DFT results

[r2SCAN+rVV10] α-Ga(100) grown on orthorhombic InSbS3(001) (remark: this method failed a lab check: work of separation): work of interfacial separation = 0.350 J/m2
[r2SCAN+rVV10] I4/mcm CoSn2(100) on P-4m2 AlGaAs2(100) [zincblende (110)] (remark: this method failed a lab check: work of separation): work of interfacial separation = 0.786 J/m2
[r2SCAN+rVV10] cubic PdCu3(110) grown on hexagonal WC(11-20), coincidence cell 4: work of interfacial separation = 3.74 J/m2, shortest nearest-neighbor distance across the interface = 1.98 Å, contact potential difference (CPD) = -0.363 eV
[r2SCAN+rVV10] hexagonal Ti(0001) grown on cubic ScPd3(111): work of interfacial separation = 4.73 J/m2, shortest nearest-neighbor distance across the interface = 2.69 Å, contact potential difference (CPD) = 0.409 eV